Simulation summary

[PBE] Sr2ZrTiO6 (I4/m): a-axis lattice constant = 5.678 Å, cell parameter along the c axis = 8.149 Å, density = 5.188 g/cm^3, mean nearest-neighbor separation = 2.120 Å
[WC] RuCo7 (P4/mmm): magnetic moment = 1.16 μ_B/atom
[WC] ordered Zr0.5Ti0.5S2 (Cmmm): cell volume per atom = 20.9 Å^3/atom
[BLYP] Ni2Cu3Al3 (P4mm), at 10 GPa: electronic density of states near the Fermi level (within about 0.2 eV) = 0.369 states/eV per atom
[PBE] GeSe, sheet: calculated direct band gap = 2.488 eV
[PBE] YRe2SiC (Cmcm), -1% equibiaxial strain in (001): maximum first-shell bond length around silicon = 2.490 Å, strain perpendicular to the (001) plane = 0.979 %
[PBE+D3(BJ)] ordered InTe0.25Se0.25S0.5 (P3m1), 0% unlike-species pairs, P3m1 ordering: cell volume per atom = 29.2 Å^3/atom
[LDA] MnFeCoNi (Cmmm), pressure: 1.5 GPa: calculated band gap = 0.00 eV
[WC] MnFe2 (P-3m1): electronic density of states near the Fermi level (within about 0.2 eV) = 1.281 states/eV per atom, average band velocity magnitude at E_F = 2.703 10⁵ m/s, spin polarisation in the vicinity of the Fermi level = 51.08 %, largest atomic spin magnetic moment = 2.070 μB
[r2SCAN] 2H-silver (remark: doubtful: it includes the strain energy of another functional's geometry): E − E_fcc = 4.60 meV atom⁻¹
[PBEsol] ordered Hf0.75Ti0.25C (Pmmm), +1% equibiaxial strain in (001): electronic density of states near the Fermi level (within about 0.2 eV) = 0.147 states/eV per atom, strain energy = 3.995 meV atom⁻¹, average in-plane normal stress (+ tensile, − compressive) = 5.490 GPa
[PBEsol] zirconia (Pca2_1) (remark: doubtful): m_e* = 1.91 m0
[PBE+D3(BJ)] beta-magnesium arsenide (P-3m1), -1% equibiaxial strain in (10-10): direction-averaged hole mass m_h (harmonic mean) = 0.156 m0, strain energy = 1.965 meV atom⁻¹, average in-plane normal stress (+ tensile, − compressive) = -0.967 GPa
[LDA] CaMg2Bi2 (P-3m1), +3% axial strain in the [0001] direction: softest optical mode frequency at q = 0 (negative if unstable) = 59.77 1/cm
[PBEsol] Ga2InN3 (P-3m1): cell volume per atom = 10.5 Å^3/atom
[PBE] TiNbCo2Si2 (P2_1/m): density = 6.590 g/cm^3, mean nearest-neighbor separation = 2.396 Å, a-axis lattice constant = 6.189 Å, unit cell dimension b = 3.677 Å, cell parameter along the c axis = 6.971 Å, lattice angle β of the conventional cell = 90.00 °